r²SCAN predicts that HfV2Ta6C6 (Immm) has a formation enthalpy of -0.65 eV atom⁻¹.

HSE gives a neutral Cu-on-Si antisite (3-fold site) in CaLa2Cu4Si4 (Immm) (33-atom cell, from the pure elements) (remark: doubtful: it includes the strain energy of another functional's geometry) an energy of formation of 1.36 eV.

HSE predicts that Zr substituting for Al (6-fold site) in Pt2Al3 (P-3m1) (1 in 18) has a N(E) within ~0.4 eV of E_F of 0.193 states/eV per atom.

EAM (force field) gives AlNi2Pt3(010) surface (No. 65) (11.6 Å thick film) a surface energy σ of 2.03 J/m2.

r²SCAN predicts that SnIn2Ni6Sb(11-20) surface (No. 187) (4.1 Å thick film) has a work function φ of 4.47 eV.

r²SCAN gives a (001) film of TiMoAl4 (about 12 Å thick ({001} on the underlying tetragonal axes), with Cu for the outermost Ti) a calculated energy gap of 0.00 eV.

r2SCAN+D3(BJ) predicts that the (001) surface of HfMoGe (Pnma) (4.1 Å film) has a surface energy σ of 2.64 J/m2.

GGA-PBEsol gives a niobium atom occupying a tungsten lattice site (next to 6 Te) in Mo2W2STe7 (No. 156) (substituted fraction x = 1/6) (remark: doubtful: it includes the strain energy of another functional's geometry) an energy of substitution of -1.18 eV.

HISS gives a (100)-oriented surface of NiSeO3 (nickel(II) selenite) (No. 62) (5.8 Å thick film) (remark: not the ground state) an ionization potential (IP) of 8.26 eV.

PBEsol+DMFT gives In2Ni5Co (No. 139) a calculated energy gap of 0.00 eV.

HSE gives Zn substituting for Sn in CaIrGaSn (Cmc21) (1 in 8) a N(E) within ~0.4 eV of E_F of 0.369 states/eV per atom.

r²SCAN predicts that the (11-20) surface of TiNbMo4Ru2 (R-3m) (4.4 Å film) has a N(E) within ~0.2 eV of E_F of 1.012 states/eV per atom.

GGA-PBEsol gives Al2ZnAu2La(11-20) surface (No. 164) (6.6 Å thick film) a N(E) within ~0.2 eV of E_F of 0.639 states/eV per atom.

r²SCAN predicts that a copper atom occupying a magnesium lattice site (next to 8 Mg and 6 Zn) in Zn3Mg4 (No. 148) (substituted fraction x = 1/16) has an energy of substitution of -0.28 eV.

r2SCAN+SOC predicts that Rh3GeBi2(100) surface (No. 36) (17.4 Å thick film) has a work function φ of 4.30 eV.

r²SCAN predicts that Hf2CrN3 (Immm) has a N(E) within ~0.2 eV of E_F of 0.246 states/eV per atom, a spin polarisation near the Fermi level of -10.25 % and a largest local spin magnetic moment μ_spin of 2.697 Bohr magnetons.

r²SCAN predicts that Sc4RuCo (I422) has a cell length a of 6.311 angstrom, a cell length c of 5.774 angstrom, a mass per unit volume of 4.907 g/cc, a mean distance to the closest neighbouring atom of 2.732 angstrom and a min. internuclear distance of 2.732 angstrom.

GGA-PBEsol gives a gold atom occupying a nickel lattice site in Al3NiY3 (No. 2) (substituted fraction x = 1/4) an energy of substitution of -0.53 eV.

r²SCAN predicts that ZrMnY2S6 (No. 146) has a calculated maximum bandgap in the neighbourhood of the Fermi energy of 1.709 eV and a calculated gap between the highest occupied and lowest unoccupied levels of 1.709 eV.

r2SCAN0 gives a neutral Sn vacancy in Cd2Sn2PSb3 (C2) (32-atom cell) a calculated maximum bandgap in the neighbourhood of the Fermi energy of 1.221 eV and a calculated gap between the highest occupied and lowest unoccupied levels of 1.221 eV.

GGA-PBEsol predicts that PdMoTi2 (No. 225) has a N(E) within ~0.2 eV of E_F of 0.474 states/eV per atom and a mean carrier speed at the Fermi energy of 3.738 10⁵ m/s.

GGA-PBEsol predicts that Ba2SrV3O9 (P-3m1) has a N(E) within ~0.4 eV of E_F of 0.355 states/eV per atom.

MN15-L gives HfZr2TiSi4O16 (P-4m2) a strong optical absorption onset E_onset at 10 μm⁻¹ of 4.403 eV, a R(589 nm) of 11.29 %, a RI at 589 nm of 2.012, an optical constant k at λ = 589 nm of 0.000, a RI at 193 nm of 2.349 and an optical constant k at λ = 193 nm of 0.514.

GGA-PBEsol predicts that the (100) surface of MgCd4Se5 (I-4) (4.8 Å film) has a calculated energy gap of 1.49 eV.